## monoclinic Co1 Te4 Ti2 in C2/m
r²SCAN results
crystal density: 7.034 g/cm3
average nearest-neighbor distance ⟨d<sub>NN</sub>⟩: 2.656 Å
cell parameter a: 13.96 Å
unit-cell edge length b: 3.826 Å
length of lattice vector c: 6.615 Å
conventional unit cell angle β: 117.3 °

## monoclinic Ga3 In5 P8 in C2/m
r²SCAN results
crystal density: 5.557 g/cm3
average nearest-neighbor distance ⟨d<sub>NN</sub>⟩: 2.604 Å
cell parameter a: 13.12 Å
unit-cell edge length b: 7.595 Å
length of lattice vector c: 6.548 Å
conventional unit cell angle β: 109.3 °

## rhombohedral In1 N4 Sc3 in R3m
r²SCAN results
crystal density: 4.282 g/cm3
average nearest-neighbor distance ⟨d<sub>NN</sub>⟩: 2.113 Å
cell parameter a: 3.482 Å
length of lattice vector c: 33.88 Å
average of the 4 shortest interatomic distances from the Sc site: 2.116 Å

## tetragonal Cr1 Se6 W1 in P4/nmm
GGA-PBEsol results
crystal density: 4.781 g/cm3
average nearest-neighbor distance ⟨d<sub>NN</sub>⟩: 2.293 Å
cell parameter a: 6.469 Å
length of lattice vector c: 11.78 Å
average distance from the Se site to its first coordination shell: 2.350 Å

## rhombohedral Al1 F6 Ni1 in R-3
r²SCAN results
crystal density: 3.831 g/cm3
average nearest-neighbor distance ⟨d<sub>NN</sub>⟩: 1.817 Å
cell parameter a: 4.842 Å
length of lattice vector c: 12.79 Å
average of the 6 shortest interatomic distances from the Ni site: 1.896 Å

## tetragonal Al1 Ba1 Ca2 F1 O4 in I4/mcm
HSE results
crystal density: 4.502 g/cm3
average nearest-neighbor distance ⟨d<sub>NN</sub>⟩: 2.090 Å
cell parameter a: 6.653 Å
length of lattice vector c: 10.92 Å
average of the 4 shortest interatomic distances from the Al site: 1.777 Å

## trigonal Co2 Ge3 Ir5 Si1 in P3m1
GGA-PBEsol results
crystal density: 14.12 g/cm3
average nearest-neighbor distance ⟨d<sub>NN</sub>⟩: 2.434 Å
cell parameter a: 4.056 Å
length of lattice vector c: 10.93 Å
average distance from the Ir site to its first coordination shell: 2.715 Å

## orthorhombic Ba3 Cd1 O4 in Amm2
HSE results
crystal density: 6.087 g/cm3
average nearest-neighbor distance ⟨d<sub>NN</sub>⟩: 2.462 Å
cell parameter a: 5.243 Å
unit-cell edge length b: 7.843 Å
length of lattice vector c: 7.808 Å
average of the 2 shortest interatomic distances from the Cd site: 2.157 Å

## BeZnSeTe in P2221
HSE results
crystal density: 5.140 g/cm3
average nearest-neighbor distance ⟨d<sub>NN</sub>⟩: 2.383 Å

## tetragonal Co4 Pd1 Si5 in P4/m
GGA-PBEsol results
crystal density: 7.230 g/cm3
average nearest-neighbor distance ⟨d<sub>NN</sub>⟩: 2.373 Å
cell parameter a: 6.449 Å
length of lattice vector c: 2.665 Å
average of the 14 shortest interatomic distances from the Pd site: 2.674 Å

## Nb2CrMn3Co6 in C2/m
GGA-PBEsol results
crystal density: 8.577 g/cm3
average nearest-neighbor distance ⟨d<sub>NN</sub>⟩: 2.486 Å
cell parameter a: 8.228 Å
unit-cell edge length b: 5.764 Å
length of lattice vector c: 6.480 Å
conventional unit cell angle β: 107.7 °

## Na2SnCl4I2 in I4/mmm
r²SCAN results
crystal density: 3.317 g/cm3
average nearest-neighbor distance ⟨d<sub>NN</sub>⟩: 2.761 Å
cell parameter a: 6.965 Å
length of lattice vector c: 11.56 Å
average of the 12 shortest interatomic distances from the Na site: 3.693 Å

## orthorhombic Mg1 Sb2 Sr1 Zn1 in Cmc2<sub>1</sub>
r²SCAN results
crystal density: 5.088 g/cm3
average nearest-neighbor distance ⟨d<sub>NN</sub>⟩: 2.866 Å
cell parameter a: 4.401 Å
unit-cell edge length b: 18.01 Å
length of lattice vector c: 6.930 Å
average of the 14 shortest interatomic distances from the Mg site: 3.408 Å

## CoFe8Pd3 in P2/m
GGA-PBEsol results
crystal density: 9.326 g/cm3
average nearest-neighbor distance ⟨d<sub>NN</sub>⟩: 2.537 Å
cell parameter a: 5.137 Å
unit-cell edge length b: 3.691 Å
length of lattice vector c: 8.102 Å
conventional unit cell angle β: 107.0 °

## tetragonal Ag1 Ca2 Cu1 Ni1 O2 S2 in I-4m2
GGA-PBEsol results
crystal density: 5.199 g/cm3
average nearest-neighbor distance ⟨d<sub>NN</sub>⟩: 2.300 Å
cell parameter a: 3.788 Å
length of lattice vector c: 18.09 Å
average of the 4 shortest interatomic distances from the Ni site: 1.894 Å

## orthorhombic Co1 Fe3 N4 in Fmm2
r²SCAN results
crystal density: 6.291 g/cm3
average nearest-neighbor distance ⟨d<sub>NN</sub>⟩: 1.818 Å